Calculated properties

Compound & Symmetry & Theory & Change of the gap with temperature near 300 K at a fixed lattice, with r2SCAN's phonons [meV/K] \\
\hline
AgAlTe$_{2}$ & I$\bar{4}$2d, #122 & r²SCAN & -0.222 \\